Computed values

With PBEsol, we obtain for CsCd2GaSe4 [I-42m] a G_Hill of 6.09 GPa, a VRH-averaged elastic modulus E of 17.28 GPa, a largest normal-mode wavenumber at the simulation cell's Brillouin-zone center of 247.0 cm⁻¹, a Poisson's ratio (Voigt–Reuss–Hill average) of 0.418, a polycrystalline longitudinal elastic wave velocity vl of 2.836 km/s and a polycrystalline transverse sound velocity of 1.066 km/s.
Calculations on LaLuP2 [P4/mmm] with PET-MAD-S 1.6 (machine-learned potential) yield a G_Hill of 55.86 GPa, a VRH-averaged elastic modulus E of 137.4 GPa, a C11 of 155.1 GPa, a C12 of 75.25 GPa, a C13 of 25.50 GPa and a C33 of 201.6 GPa.
With PET-OMAD-S (machine-learned potential), we obtain for Ca6SSe3Te2 [C2/m] a G_Hill of 30.67 GPa, a VRH-averaged elastic modulus E of 75.48 GPa, a Poisson's ratio (Voigt–Reuss–Hill average) of 0.230, a polycrystalline longitudinal elastic wave velocity vl of 4.699 km/s, a polycrystalline transverse sound velocity of 2.781 km/s and a θD from elastic constants of 306.9 K.
With PET-OMat-S+D3(BJ) (machine-learned potential), we obtain for ScAs3Se6 [R3m] a G_Hill of 22.52 GPa, a VRH-averaged elastic modulus E of 55.92 GPa, a C11 of 87.15 GPa, a C12 of 27.25 GPa, a C13 of 17.85 GPa and a C33 of 44.54 GPa.
With PBEsol, we obtain for SrBi2ZrO6 [R3] a G_Hill of 18.97 GPa, a VRH-averaged elastic modulus E of 53.11 GPa, a C11 of 145.7 GPa, a C12 of 119.8 GPa and a C13 of 55.04 GPa.
With HSE12s, we obtain for Co2RuSn [Fm-3m] (remark: doubtful: the cell is unstable against strain in DFT) a G_Hill of 60.99 GPa, a VRH-averaged elastic modulus E of 158.5 GPa, a C11 of 170.9 GPa, a C12 of 111.8 GPa, a C44 of 98.66 GPa and a Poisson's ratio (Voigt–Reuss–Hill average) of 0.299.
With PET-OMAD-S (machine-learned potential), we obtain for WC-type ZrTe a G_Hill of 64.27 GPa, a VRH-averaged elastic modulus E of 158.7 GPa, a C11 of 144.3 GPa, a C12 of 52.17 GPa, a C13 of 81.11 GPa and a C33 of 210.5 GPa.
Calculations on CaSb2ZrO6 [R3] with MACE-MPA-0 (machine-learned potential) yield a G_Hill of 21.18 GPa, a VRH-averaged elastic modulus E of 55.22 GPa, a C11 of 106.6 GPa, a C12 of 55.96 GPa, a C13 of 16.12 GPa and a C33 of 62.80 GPa.
Calculations on Ag2CaPbBr6 [R3] with PET-OMAD-S (machine-learned potential) yield a G_Hill of 6.57 GPa, a VRH-averaged elastic modulus E of 18.44 GPa, a C11 of 39.20 GPa, a C12 of 26.65 GPa, a C13 of 28.48 GPa and a C33 of 40.51 GPa.
With SevenNet-0 (machine-learned potential), we obtain for Ag2In2Te3Se [C2] a G_Hill of 8.84 GPa, a VRH-averaged elastic modulus E of 24.47 GPa, a largest normal-mode wavenumber at the simulation cell's Brillouin-zone center of 169.9 cm⁻¹, a mixing enthalpy with respect to I-42d AgInTe2 and I-42d AgInSe2 of 4.150 meV atom⁻¹, a Poisson's ratio (Voigt–Reuss–Hill average) of 0.384 and a polycrystalline longitudinal elastic wave velocity vl of 2.895 km/s.
Calculations on CaGa2As2 [R-3m] with PET-OMAD-S (machine-learned potential) yield a G_Hill of 37.60 GPa, a VRH-averaged elastic modulus E of 92.66 GPa, a C11 of 119.0 GPa, a C12 of 28.24 GPa, a C13 of 31.81 GPa and a C33 of 98.61 GPa.
Calculations on AgCu2GaO4 [I-42m] with SevenNet-0 (machine-learned potential) yield a G_Hill of 19.88 GPa, a VRH-averaged elastic modulus E of 55.74 GPa, a C11 of 186.5 GPa, a C12 of 142.5 GPa, a C13 of 101.0 GPa and a C33 of 76.89 GPa.
With PBEsol, we obtain for ZnAl2Se3S [Cm] a G_Hill of 28.06 GPa, a VRH-averaged elastic modulus E of 70.94 GPa, a largest normal-mode wavenumber at the simulation cell's Brillouin-zone center of 427.6 cm⁻¹, a mixing enthalpy with respect to P-42m ZnAl2Se4 and P-42m ZnAl2S4 of 4.828 meV atom⁻¹, a Poisson's ratio (Voigt–Reuss–Hill average) of 0.264 and a polycrystalline longitudinal elastic wave velocity vl of 4.629 km/s.
Calculations on AgPdP [F-43m] with MACE-MPA-0 (machine-learned potential) yield a G_Hill of 21.58 GPa, a VRH-averaged elastic modulus E of 60.27 GPa, a C11 of 143.5 GPa, a C12 of 73.90 GPa, a C44 of 15.52 GPa and a Poisson's ratio (Voigt–Reuss–Hill average) of 0.397.
Calculations on Al3P2As [Pmn2_1] with GFN1-xTB (tight binding) yield a G_Hill of 34.83 GPa, a VRH-averaged elastic modulus E of 89.50 GPa, a Poisson's ratio (Voigt–Reuss–Hill average) of 0.285, an empirical Vickers hardness estimate of 5.259 GPa, a polycrystalline longitudinal elastic wave velocity vl of 6.420 km/s and a polycrystalline transverse sound velocity of 3.521 km/s.
Calculations on GaAl3As4 [I-42m] with PET-OMAD-S (machine-learned potential) yield a G_Hill of 36.68 GPa, a VRH-averaged elastic modulus E of 92.92 GPa, a C11 of 98.81 GPa, a C12 of 49.98 GPa, a C13 of 50.25 GPa and a C33 of 98.92 GPa.
Calculations on FeNiAs [P-62m] with SevenNet-0 (machine-learned potential) (remark: not the ground state) yield a G_Hill of 16.19 GPa, a VRH-averaged elastic modulus E of 46.34 GPa, a C11 of 163.5 GPa, a C12 of 120.2 GPa, a C13 of 85.31 GPa and a C33 of 128.6 GPa.
With PET-OMat-S+D3(BJ) (machine-learned potential), we obtain for KCaI2Br [Cmcm] a G_Hill of 9.46 GPa, a VRH-averaged elastic modulus E of 24.30 GPa, a largest normal-mode wavenumber at the simulation cell's Brillouin-zone center of 203.1 cm⁻¹, a mixing enthalpy with respect to Cmcm KCaBr3 and Cmcm KCaI3 of -4.064 meV atom⁻¹, a Poisson's ratio (Voigt–Reuss–Hill average) of 0.284 and a polycrystalline longitudinal elastic wave velocity vl of 2.889 km/s.
Calculations on NaMgHgSb [F-43m] with PET-OMAD-S (machine-learned potential) yield a G_Hill of 15.29 GPa, a VRH-averaged elastic modulus E of 40.38 GPa, a C11 of 62.19 GPa, a C12 of 25.11 GPa, a C44 of 13.44 GPa and a Poisson's ratio (Voigt–Reuss–Hill average) of 0.320.
With rigid-ion Morse (force field), we obtain for NiZrO3 [R-3] a G_Hill of 64.80 GPa, a VRH-averaged elastic modulus E of 171.5 GPa, a C11 of 295.8 GPa, a C12 of 129.1 GPa, a C13 of 98.94 GPa and a C33 of 229.2 GPa.
Calculations on VPdGeSi [Pmn2_1] with PET-OMat-S (machine-learned potential) yield a G_Hill of 46.77 GPa, a VRH-averaged elastic modulus E of 124.8 GPa, a Poisson's ratio (Voigt–Reuss–Hill average) of 0.334, a polycrystalline longitudinal elastic wave velocity vl of 5.137 km/s, a polycrystalline transverse sound velocity of 2.565 km/s and a θD from elastic constants of 346.8 K.
With Stillinger-Weber (force field), we obtain for CdHgSSe [R3m] a G_Hill of 27.94 GPa, a VRH-averaged elastic modulus E of 72.37 GPa, a C11 of 99.14 GPa, a C12 of 39.69 GPa, a C13 of 37.31 GPa and a C33 of 103.3 GPa.
With PBEsol, we obtain for LaRh2ZnIn2 [Cccm] a G_Hill of 34.05 GPa, a VRH-averaged elastic modulus E of 92.75 GPa, a largest normal-mode wavenumber at the simulation cell's Brillouin-zone center of 253.9 cm⁻¹, a Poisson's ratio (Voigt–Reuss–Hill average) of 0.362, a polycrystalline longitudinal elastic wave velocity vl of 4.194 km/s and a polycrystalline transverse sound velocity of 1.951 km/s.
Calculations on MgZrAuAg [F-43m] with EAM (force field) yield a G_Hill of 26.97 GPa, a VRH-averaged elastic modulus E of 75.11 GPa, a C11 of 126.3 GPa, a C12 of 111.6 GPa, a C44 of 59.18 GPa and a Poisson's ratio (Voigt–Reuss–Hill average) of 0.393.
Calculations on InGa6As5Sb2 [Imm2] with PBEsol yield a G_Hill of 34.33 GPa, a VRH-averaged elastic modulus E of 86.67 GPa, a Poisson's ratio (Voigt–Reuss–Hill average) of 0.262, an empirical Vickers hardness estimate of 5.184 GPa, a polycrystalline longitudinal elastic wave velocity vl of 4.419 km/s and a polycrystalline transverse sound velocity of 2.509 km/s.
Calculations on Ta2Zr3VN6 [P-6m2] with PET-OMat-S (machine-learned potential) yield a G_Hill of 114.7 GPa, a VRH-averaged elastic modulus E of 301.7 GPa, a C11 of 472.7 GPa, a C12 of 160.7 GPa, a C13 of 163.4 GPa and a C33 of 533.7 GPa.
With PET-OMAD-S (machine-learned potential), we obtain for Ag2In2SSe3 [C2] a G_Hill of 13.69 GPa, a VRH-averaged elastic modulus E of 37.59 GPa, a Poisson's ratio (Voigt–Reuss–Hill average) of 0.373, a polycrystalline longitudinal elastic wave velocity vl of 3.468 km/s, a polycrystalline transverse sound velocity of 1.560 km/s and a θD from elastic constants of 176.0 K.
Calculations on Co2GeS4 [I-42m] with r²SCAN yield a G_Hill of 28.44 GPa, a VRH-averaged elastic modulus E of 70.78 GPa, a max. atomic spin moment ms of 2.242 μB, a Poisson's ratio (Voigt–Reuss–Hill average) of 0.244 and a polycrystalline longitudinal elastic wave velocity vl of 4.734 km/s.
Calculations on BaIrSnO6 [P312] with HSE06 (remark: not the ground state) yield a G_Hill of 37.10 GPa, a VRH-averaged elastic modulus E of 98.18 GPa, a C11 of 190.9 GPa, a C12 of 104.1 GPa, a C13 of 52.28 GPa and a C33 of 101.8 GPa.
Calculations on Zr2GaSb3 [P-4m2] with PET-MAD-S 1.6 (machine-learned potential) yield a G_Hill of 51.28 GPa, a VRH-averaged elastic modulus E of 127.7 GPa, a C11 of 126.5 GPa, a C12 of 54.64 GPa, a C13 of 58.08 GPa and a C33 of 162.8 GPa.
With PBEsol, we obtain for Sc2InN3 [P2_1/m] a G_Hill of 125.5 GPa, a VRH-averaged elastic modulus E of 311.7 GPa, a Poisson's ratio (Voigt–Reuss–Hill average) of 0.241, a polycrystalline longitudinal elastic wave velocity vl of 7.928 km/s and a polycrystalline transverse sound velocity of 4.629 km/s.
With MACE-MPA-0 (machine-learned potential), we obtain for CaRhSn [P4/nmm] a G_Hill of 21.87 GPa, a VRH-averaged elastic modulus E of 56.19 GPa, a C11 of 72.59 GPa, a C12 of 24.44 GPa, a C13 of 31.84 GPa and a C33 of 69.65 GPa.